Simulation summary

rev-vdW-DF2 run on Al(CH3)Cl2 adsorbed on Al/Cu-terminated θ-CuAl2(101) finished: zero-point energy change on adsorption = 0.01 eV, net Bader charge on the adsorbate = -0.31 e, work function change on adsorption (one adsorbate per 1.41 nm²) = 0.01 eV, highest harmonic wavenumber of the adsorbate = 3012 cm-1